crystal, space group, case, functional, remark, electron effective mass [m_0]
4H-gallium monoselenide, -, "two-dimensional crystal, 4 layers", PBE+D3(BJ), -, 0.13
Be1 F6 Zn2, No. 21, -, DFT (PBEsol), -, 0.70
InTe, R3m, "sheet, 3 layers", r2SCAN+D3(BJ), -, 0.32
MgCdZn2O4, Pm, -, DFT (PBEsol), -, 0.17
Al4 La3 O12 Y1, No. 229, -, DFT (PBEsol), -, 0.51
Hf1 La1 Na1 O6 Zr1, No. 82, -, mBJ, doubtful, 7.49
H4 Li2 Pd1, No. 139, -, DFT (PBEsol), -, 0.34
Ag1 Au3 Cs4 O4, No. 42, -, DFT (PBE), -, 0.32
Al1 In1 O6 Sc2, No. 146, -, LAK, -, 0.50
Al4 As1 P3, No. 160, -, DFT (LDA), -, 0.32
In1 N3 Sc1 Y1, No. 44, -, DFT (PBE), -, 0.40
As2Te3 (diarsenic tritelluride), No. 12, "two-dimensional crystal, 3 layers", r2SCAN+D3(BJ), -, 0.09
Ge2 O8 Si1 Ti1, No. 59, -, DFT (LDA), -, 1.04
SnGeTi2O8, P3, -, DFT (PBEsol), doubtful, 1.99
2H-MoTe2, P63/mmc, "sheet, 1 layer", DFT (LDA), doubtful, 0.57
Cl3 Cs2 I3 Pb1 Sn1, No. 47, -, DFT (PBEsol), -, 0.19
Ge1 Mg1 O5 Sn1, No. 38, -, DFT (r2SCAN), -, 0.30
Al1 Ga2 In1 O6, No. 8, -, mBJ, -, 0.36
Janus SnSSe, No. 156, "two-dimensional crystal, 5 layers", DFT (LDA), doubtful: the gap is so narrow that the bands may be inverted, 0.34
Ga3 In1 P4, No. 8, -, DFT (PBEsol), -, 0.11
Mg3 N8 Si4 Zn1, No. 1, -, DFT (PBEsol), -, 0.35
Cd3 Mg1 O6 Zn2, No. 5, -, DFT (PBE), -, 0.08
Bi2 S2 Se1, No. 10, -, optB88-vdW, -, 0.15
Al6 As1 P1 Sb4, No. 21, -, DFT (PBE), -, 0.13